Calculated properties

HfZrO$_{4}$ (HZO) (space group Cmmm, no. 65), (100) face, 6.8 Å thick layer / r²SCAN / nearest-neighbor distance averaged over all atoms: 1.987 angstrom / slab thickness between the outermost nuclei: 6.351 angstrom / smallest interatomic separation: 1.904 angstrom